tetragonal ZnTiN2 (zinc titanium nitride) [No. 122] / MS1 / mean atomic volume: 12.1 A^3/atom
cubic Pd7Hf [No. 225], pressure: 4.5 GPa / PET-OMat-S (machine-learned potential) / mean atomic volume: 15.3 A^3/atom
orthorhombic CoLaH5 [No. 71] / r²SCAN / mean atomic volume: 8.8 A^3/atom
cubic MnCo4AgSe8 [No. 216] / r²SCAN / mean atomic volume: 18.9 A^3/atom